## beta-AlCo
DFT-LDA results
density of states within about 0.4 eV of the Fermi energy: 0.506 states/eV per atom

## HfTi2N3 (No. 164), Mo-for-Ti substitution, 25% Mo doping
DFT (PBEsol) results
density of states within about 0.4 eV of the Fermi energy: 0.437 states/eV per atom

## ThSc3As4 (No. 221), Sn-for-As substitution (next to 6 Sc), 6.25% Sn doping
DFT (PBEsol) results
density of states within about 0.4 eV of the Fermi energy: 0.302 states/eV per atom

## Co2NiAg (No. 156)
DFT (PBEsol) results
density of states within about 0.4 eV of the Fermi energy: 1.085 states/eV per atom
spin polarization near EF: -66.17 %
maximum atom-resolved spin moment: 1.674 μB

## ReMoO6 (P4mm), V substituting for Mo, 1 in 4
DFT (PBE) results
density of states within about 0.4 eV of the Fermi energy: 0.171 states/eV per atom

## RuMnO4 (No. 65)
DFT (PBEsol) results
remark: doubtful
density of states within about 0.4 eV of the Fermi energy: 0.506 states/eV per atom
spin polarization near EF: 10.76 %
maximum atom-resolved spin moment: 2.432 μB

## PbCdTe2 (R-3m), neutral Pb-on-Te antisite, 28-atom cell
DFT-LDA results
density of states within about 0.4 eV of the Fermi energy: 0.288 states/eV per atom

## face-centered cubic elemental silver
DFT-LDA results
remark: doubtful
density of states within about 0.4 eV of the Fermi energy: 0.254 states/eV per atom

## Cu3SbSe4 (I-42m), Cd substituting for Cu (site 1 of 2), 16.7% Cd
DFT (PBEsol) results
remark: doubtful: the average over energy may be far from the value at the Fermi level itself, and can even change the other way
density of states within about 0.4 eV of the Fermi energy: 0.407 states/eV per atom

## TaWN2 (Pmm2)
AM05 results
density of states within about 0.4 eV of the Fermi energy: 0.378 states/eV per atom

## RhPtCo3Al10 (Pm), neutral Al vacancy (site 6 of 10), 30-atom cell
DFT (PBE) results
density of states within about 0.4 eV of the Fermi energy: 0.417 states/eV per atom

## Ti3HfCN3 (P4/mmm)
DFT-LDA results
density of states within about 0.4 eV of the Fermi energy: 0.389 states/eV per atom

## Hf3C2N (I4/mmm)
r2SCAN meta-GGA results
density of states within about 0.4 eV of the Fermi energy: 0.183 states/eV per atom

## Li3Ag (Fm-3m)
optB86b-vdW results
density of states within about 0.4 eV of the Fermi energy: 0.366 states/eV per atom

## In3GaN2As2 (No. 115), Sn-for-As substitution (site 2 of 3), 25% Sn doping
r2SCAN meta-GGA results
remark: doubtful
density of states within about 0.4 eV of the Fermi energy: 0.187 states/eV per atom

## ordered WGe0.5Si1.5 (No. 65)
r²SCAN+D3(BJ)+SOC results
density of states within about 0.4 eV of the Fermi energy: 0.130 states/eV per atom